Computed values

| Compound | Case | Theory | Remark | Result |
|---|---|---|---|---|
| Si(111) with a single hydrogen atom chemisorbed on each first-layer silicon atom | etch step (*Si)3Si• + COF2(g) → (*Si)3SiF + COF(g) (the dangling bond taking F from COF2), A_cell = 1.15 nm² | transition-state theory on rev-vdW-DF2//r²SCAN+rVV10 | r2SCAN+rVV10 missed its lab check on barriers; a lower path may exist; semilocal DFT tends to lower or remove radicals' barriers | log10(r/s⁻¹) for barrier crossing per vacant site from the gas at 1 Torr and 25 °C -8.7; log10(r/s⁻¹) for barrier crossing per vacant site from the gas at 1 Torr and 250 °C -3.7; log10(r/s⁻¹) for barrier crossing per vacant site from the gas at 1 Torr and 600 °C -0.8; common logarithm of the rate coefficient in s⁻¹ for crossing the barrier from the adsorbed state at 25 °C -0.8; common logarithm of the rate coefficient in s⁻¹ for crossing the barrier from the adsorbed state at 250 °C 5.1 |
| low-cristobalite SiO₂(101) with 4.9 single silanol groups per square nanometre | reaction O-Hf(NEtMe)3* + H2Se → O-Hf(NEtMe)2(SeH)* + HNEtMe (co-reactant's ligand exchange; following O-H* + Hf(NEtMe)4 → O-Hf(NEtMe)3* + HNEtMe; the grafted Hf is bonded to one O and one OH of the surface), in-plane supercell area 1.63 nm² | transition-state theory on r²SCAN+rVV10 | this method missed its lab check on barriers; a lower path may exist | log10(rate/s⁻¹) per free site from the gas at 1 Torr, 100 °C 0.1; log10(rate/s⁻¹) per free site from the gas at 1 Torr, 200 °C 0.5; log10(rate/s⁻¹) per free site from the gas at 1 Torr, 300 °C 0.8; log10(rate/s⁻¹) per free site from the gas at 1 Torr, 400 °C 1.0; log10 of the rate coefficient in s⁻¹ for crossing the barrier out of the adsorbed state at 100 °C 5.1; log10 of the rate coefficient in s⁻¹ for crossing the barrier out of the adsorbed state at 200 °C 6.6 |